{"compound": "clean Mo(110)", "system": "reaction MoO2Cl2 → MoO2Cl* + Cl* at a full inhibitor layer of butanoic acid (bound by nPrCOOH → C4H7O* + O* + ½ H2; 3.9 per nm²), supercell area of 1.54 nm²", "method": "optB88-vdW//r2SCAN+rVV10", "remark": "not checked against measurements; a lower path may exist; the inhibitors move aside, over an unknown barrier; the top may be a constrained point on the way into the layer", "ΔE‡ relative to the separated reactants [eV]": -0.53}
{"compound": "Al(C2H5)3F(ads) → Al(C2H5)3(ads) + F(ads) on Al-terminated Al3Ta(110)", "method": "r2SCAN+rVV10//rev-vdW-DF2", "remark": "the same calculation in rev-vdW-DF2 missed its lab check; only an estimate, as no saddle converged", "activation energy (Ea) relative to the adsorbed reactant state [eV]": 1.03}
{"compound": "wurtzite GaN", "space_group": "P63mc", "system": "Si on Ga's site next to a vacancy of N, net spin 0 μB at charge +2 and 1 μB at charge +1", "method": "r2SCAN", "remark": "the pair isn't bound at some charges; from an extrapolated curve; such barriers missed their lab check, and real ones can be far lower", "ΔEb for electron capture, q = +2 (classical, from potential energy curves along the configuration coordinate) [eV]": 0.00}
{"compound": "oxidation of the Si–Si bond in the silicon cluster model SiH(SiH3)2–SiH3 by aqueous peracetic acid", "system": "oxidation in a single elementary step, 1 molar etchant, 3 more waters included explicitly", "method": "ωB97M-V/SMD//B3LYP-D4", "remark": "this method missed its lab check", "free energy of the pre-reaction complex with respect to the isolated reactants at 25 °C [kJ mol⁻¹]": 20.9, "Gibbs energy of the transition state relative to the separated reactants (2 Si-O bonds form, Si-Si breaks, O-O breaks and 2 H transfers, 25 °C) [kJ/mol]": 108.2, "relative free energy of the product complex (PC) at 25 °C, with the sum of the isolated reactants set to zero [kJ mol⁻¹]": -455.2}